First-principles data

F-terminated amorphous HfO2 (6.7 F nm⁻²), reaction HfCp(NMe2)3 → Hf(C5H5)(NMe2)2* + NMe2* (HfCp(NMe2)3 = (cyclopentadienyl)tris(dimethylamido)hafnium), 1.19 nm² cell; optB88-vdW//r2SCAN+rVV10 (remark: not checked against measurements; one patch of a glass that a learned potential made; the slab has a lower form); energy of the adsorbed products relative to the separated reactants, with surface annealing: -2.41 eV